DFT results

1. Pb3Cl4Br2 in P-3m1, trigonal: r²SCAN volume 30.3 Å³/atom
2. InB3N4 in Cm, monoclinic: SevenNet-0 (machine-learned potential) volume 10.9 Å³/atom